Computed values

We ran rev-vdW-DF2 on Hf2ZrSn2Se10 (P-3m1, trigonal) (under biaxial strain of +1% in the (0001) plane) and found that its volume is 25.9 Å³/atom.

We ran MACE-MPA-0 (machine-learned potential) on RuH3 (Pm-3m, cubic) and found that its volume is 5.7 Å³/atom.